Simulation summary

With PBE0@PBE, we obtain for InAl2As3 (100) (I-4m2) (4.1 Å thick) a calculated energy band gap of 3.0 eV.
With DFT (r2SCAN), we obtain for magnesium metasilicate (MgSiO3) (R3c) a calculated energy band gap of 6.1 eV. Experiment gives MgSiO3 (enstatite, Pbca) a band gap of 8.8 eV (300 K, normal-incidence specular reflectance).
Calculations on a (110)-cut slab of cadmium(II) telluride (CdTe) (around 14 Å in thickness) with MS2 yield a calculated energy band gap of 1.5 eV.
With SCAN, we obtain for diamond cubic elemental silicon (110) (Fd-3m) (H-passivated thin film, t = 9.7 Å) a calculated energy band gap of 1.3 eV. In experiments on bulk Si (crystalline, Fd-3m), the band gap is 1.1 eV.
With HSE06@PBE, we obtain for zincblende SiGe a calculated energy band gap of 1.1 eV. As measured, Si0.5Ge0.5 (alloy, amorphous) has an optical gap of 1.43 eV (film, hydrogenated a-Si,Ge:H, about 50 at.% Ge, magnetron sputtered, Tauc plot).
Calculations on Mg3ZnGe2Si2N8 (P1) with HSE06@PBE yield a calculated energy band gap of 4.3 eV.
Calculations on Sn2S3Se (R-3m) with DFT-PBE yield a calculated energy band gap of 0.7 eV.
With DFT (LDA), we obtain for CdMgMo2O8 (P2) a calculated energy band gap of 2.4 eV.